MgPt2In [I4/mmm] / r2SCAN+rVV10 / theoretical E_gap: 0.00 eV